## TiN/o-Hf0.5Zr0.5O2/TiN stack in short circuit ((001)-oriented Pca2_1 film, Ti-terminated (111) electrodes), 8 cation planes thick, ordered alloy, rock-salt TiN strained to fit the film, single domain, polarization counted from cubic fluorite, with Sn in place of all the outermost cations at its top interface, polarized away from the top interface
LDA on r²SCAN+rVV10 geometries results
remark: not checked against measurements; an interface reacted; the film became distorted at an interface; the reference film became distorted at an interface
top-interface CBO shift from the stoichiometric-interface value: 1.59 eV

## amorphous indium gallium zinc oxide with an atomic ratio of In:Ga:Zn = 5:1:3, O atom (bonded to 3 In and 1 Zn; 2.91 Å from the defect) at an O vacancy (charge +2; the missing O was bonded to 3 In and 1 Zn; nearest metals Zn at 2.1 Å, In at 2.5 Å, In at 2.6 Å, In at 2.8 Å and Zn at 3.1 Å)
LAK on r²SCAN geometries results
remark: such values missed their lab check; a learned potential made the glass; includes a lasting rearrangement of the glass
¹⁷O C_Q: -3.07 MHz

## elementary step Ir(CH2CHCH2)3* → Ir(CH2CHCH2)2(CH2CHCH)* + H* on O-covered Ir(111) with 7.4 preadsorbed O atoms per nm², A = 1.61 nm²
RPBE//rev-vdW-DF2 results
remark: the barrier may be too low, as DFT didn't follow the whole path; the clean surface was searched harder than the layer; it binds differently on the clean surface
ΔΔE_TS (covered − clean, each vs. gas phase): 0.40 eV

## cubic zinc(II) sulfide, Ir_{Zn} center
HSE06 results
remark: spin-orbit coupling matters here, and is left out; less sure for a partly filled d or f shell; the host's gap may be too narrow
(+2/+1) CTL above the VBM: 0.32 eV
(+2/+1) CTL below the CBM: 3.05 eV
(+1/0) CTL above the VBM: 0.94 eV
(+1/0) CTL below the CBM: 2.44 eV
(0/−1) CTL above the VBM: 2.57 eV
(0/−1) CTL below the CBM: 0.80 eV

## clean Y2O3(111) slab with the bixbyite structure, ligand transfer O* + NbCl5 → O-NbCl4* + Cl*, which hands Cl to a top Y atom (originally bonded to 5 O), cell area 1.94 nm²
HSE06-D3(BJ)//r²SCAN+rVV10 results
remark: not checked against measurements; a higher saddle may lie on the way; the ligand ends on another atom
intrinsic barrier from the adsorbed state: 1.57 eV
TS energy relative to separated reactants: -2.84 eV
reverse activation energy: 1.81 eV

## the reaction Me-amd* + CH3OH* → HMe-amd* + CH3O* on Co(0001), HMe-amd: N,N'-dimethylacetamidine, Me-amd: N,N'-dimethylacetamidinate
RPBE//rev-vdW-DF2 results
activation barrier with respect to the separately adsorbed reactants: 0.34 eV

## an O vacancy with added F near the interface of amorphous La2O3 on amorphous SiO2, 1.8 Å into the amorphous La2O3 from interface 1
HISS results
remark: one site in one model; shallow levels aren't counted; includes a wider rearrangement of the stack
stable charge state q at E_F = E_V (amorphous La2O3): 3 e
stable charge q with the Fermi energy at the amorphous La2O3 conduction-band edge: -1 e

## α-Al2O3 [R-3c], Ge on Al's site next to La on Al's site, charge 0, spin 1/2, about C1 symmetry
r²SCAN on HSE06 geometries results
remark: this charge is never the stable one
summed spin population Σρ(Al): 0.01 electrons
summed spin population Σρ(Ge): 0.40 electrons
summed spin population Σρ(La): 0.00 electrons
summed spin population Σρ(O): 0.59 electrons

## V_O near the a-SiO2/β-Ga2O3(-201) interface, 6.1 Å into the β-Ga2O3 from interface 1, total charge 0, reaction: the O vacancy + H2 → 2 H on its cations
r²SCAN+rVV10 results
remark: one path at one site in one model; the H2 is bound to the site; not checked against measurements
saddle-point energy relative to the neutral site and H2 at infinite separation: 2.15 eV
final-state energy, E_FS, with the bare neutral site and H2 in the gas phase as the energy zero: 0.53 eV

## Al(C2H5)* on Al-terminated Ni2Al3(10-11)
r²SCAN+rVV10//rev-vdW-DF2 results
remark: the same calculation in rev-vdW-DF2 missed its lab check
reaction energy of formation from solid aluminum, gaseous CH4 and gaseous H2: 0.82 eV

## non-crystalline Hf2Si2O5N2, reaction Si-O + HBr → Si-Br + H-O of one molecule with one Si-O bond, a single 1.61 Å bond, picked for its low TS energy, between the attacked Si (bound to 3 O, 1 N) and the leaving O (bound to 2 Si, bond angle 176°)
transition-state theory on r²SCAN+rVV10 results
remark: not checked against measurements; a learned potential made the glass; other bonds change too; may be several orders of magnitude too high; the search is unsure in glasses with a metal; the attacked bond doesn't fully break; no tunnelling or back reaction
log10 of the reaction rate per bond in s⁻¹ at 25 °C, in equilibrium with the gas at 1 bar: -14.4

## SiO2(101) (α-cristobalite, 4.9 single silanols/nm²), band of the torsion of OH bonded to Si (one mode per cell) at the reacting site before the step O-Ru(C5H5)(CO)2* + H2O → O-Ru(OH)(CO)2* + CpH (earlier: RuCpEt(CO)2 binds at O-H and loses Et as C2H6), simulation cell of 1.6 nm²
r²SCAN+rVV10 results
remark: not checked against measurements; less sure, as it couples to atoms that were held
infrared intensity per cell for polarization perpendicular to the surface: 10 km/mol

## reaction Si(CH3)3(OCH(CH2N(CH3)2)(CH3))* → dmap* + Si(CH3)3* on Cu(111), dmap: 1-dimethylamino-2-propoxide
harmonic transition-state theory on r²SCAN+rVV10//rev-vdW-DF2 results
remark: the same calculation in rev-vdW-DF2 missed its lab check on barriers
log10 of the forward rate constant in s⁻¹ at 200 °C: -4.2
log10 of the forward rate constant in s⁻¹ at 300 °C: -1.5
log10 of the forward rate constant in s⁻¹ at 400 °C: 0.4
base-10 logarithm of the per-site reverse rate constant in s⁻¹ at 300 °C and unit coverages: -1.6
log10 γ at 300 °C, γ = reaction probability per gas-surface collision: -9.7

## zinc-blende ZnSe [#216], Au_{Zn} center, global-minimum configuration found for each charge state
r2SCAN results
remark: not checked against measurements
relaxation volume in charge state -1 with the Fermi level at the valence band maximum: 5.6 Å3
V_rel (q = -1, E_F = CBM): -4.9 Å3
strain derivative of the defect formation energy, dE_f/dε, for biaxial tension in the (001) plane, q = -1, E_F at the VBM: -19 meV/%
formation energy change per unit tensile strain under [110] uniaxial stress, q = -1, E_F at the valence band maximum: -10 meV/%

## monoclinic hafnium dioxide [#14], C_{O}-Sn_{Hf} associate, charge -1, spin 1/2, on the O site with 4 Hf at a mean 2.20 Å, about C1 symmetry, nucleus: O with 4 Hf at 2.14 to 2.23 Å, 2.73 Å from the atom with the most spin
HSE06 results
remark: this charge is never the stable one
local p-channel spin population (PAW-sphere projection): 0.017 electrons

## HfZrO4 [P21], Sr on Hf's site, an ordered alloy, with the pure elements as reservoirs
r²SCAN with HSE06 band edges results
remark: not checked against measurements
midgap formation energy: 4.23 eV
thermodynamically stable charge state at E_F = E_VBM + E_g/2: -2 e

## NO adsorbed on Mo(110) with a precoverage of 2.7 CH2CHCH2 nm⁻², A = 1.12 nm²
rev-vdW-DF2 results
remark: this method missed its lab check on clean surfaces
adsorption energy, with more negative values meaning stronger binding: -3.82 eV
change in adsorption energy relative to the clean surface (positive = weaker binding): 0.00 eV

## Si3H8* on CO-precovered Ni-terminated δ-Ni2Si(100) (cell axes ordered b < a < c, 5.7 CO per nm²), A = 1.05 nm²
optB88-vdW//rev-vdW-DF2 results
remark: the same calculation in rev-vdW-DF2 missed its lab check on clean surfaces; the layer rearranges into a higher form than its reference, and a lower one may exist; it may split as it lands
adsorption energy, with more negative values meaning stronger binding: -1.46 eV

## perovskite BaZrO3:Bi,Na (1 Bi_Ba + 1 Na_Ba per 8 f.u.), lowest-energy ordering sampled, stress-free Pm structure, pseudocubic axes labeled so that a ≤ b ≤ c
PBEsol on r²SCAN+rVV10 geometries results
remark: not checked against measurements
a-axis Born effective charge averaged over the O atoms: -2.94 e
mean O BEC along b: -2.87 e
mean Born effective charge Z*_cc of O: -2.87 e

## amorphous In-Zn oxide (In:Zn = 1:5), O atom (neighbours Zn at 2.03 Å (which has 4 O), In at 2.15 Å (5 O), In at 2.21 Å (5 O), In at 2.28 Å (6 O); 2.7 Å from the defect) at an O vacancy (charge 0; the missing O was bonded to 1 In and 3 Zn; nearest metals Zn at 1.7 Å, Zn at 1.8 Å, Zn at 2.1 Å, In at 2.2 Å and Zn at 2.9 Å)
r²SCAN with half a core hole results
remark: such values missed their lab check; a learned potential made the glass; it may ionize in a larger cell
ΔE_onset (O K-edge XAS, relative to the same atom without the defect): -0.28 eV
centre-of-gravity shift of the O K-edge absorption spectrum with respect to the same atom in the defect-free cell: -0.13 eV

## dissociation of adsorbed SiH2Cl2 into SiHCl2* and H* on the Ru/Si-terminated (110) surface of CsCl-type RuSi at a Cl precoverage of 7.2 nm⁻², A = 0.97 nm²
RPBE//rev-vdW-DF2 results
remark: not checked against measurements; the layer rearranges into a higher form than its reference, and a lower one may exist; an adsorbed state may be short-lived
ΔE of reaction with adsorbates at infinite separation: 0.06 eV

## non-crystalline HfAl2O5, reaction Al-O + H2 → Al-H + H-O of one molecule with one Al-O bond, one site selected for a low-lying product, d(Al–O) = 1.73 Å, ∠Al–O–Al = 116° and 125° involving this bond, attacked Al with 4 O neighbors, leaving O with 3 Al
r²SCAN on r²SCAN+rVV10 geometries results
remark: the same calculation in r2SCAN+rVV10 missed its lab check on reaction energies; a learned potential made the glass; other bonds change too; the search is unsure in glasses with a metal; the attacked bond doesn't fully break
ΔE_rxn (vs. free molecule + empty glass, negative = favourable): 0.73 eV

## layered hexagonal (held flat) Zn0.67Mg0.33O with In on 12.5% of the cation sites and compensating vacancies on 6.25% of the cation sites, stress-free, one quasi-random Zn23Mg16In6O48 cell
r²SCAN+rVV10 results
remark: not checked against measurements
energy referenced to the wurtzite polymorph: -8.1 meV per formula unit

## 4H-SiC [P63mc], Pd on Si's site, 4H polytype, charge -2, spin 1, on the hexagonal site of Si, about C3v symmetry, nucleus: Si with 4 C at 1.80 to 1.90 Å, 3.08 Å from the atom with the most spin, mean of 3 alike
r²SCAN on HSE06 geometries results
remark: the ground state is unsure; the isotropic part lacks core polarization
isotropic hyperfine interaction with the ²⁹Si nucleus: -8.59 MHz
anisotropic ²⁹Si hyperfine constant b (A∥ = a + 2b): -0.54 MHz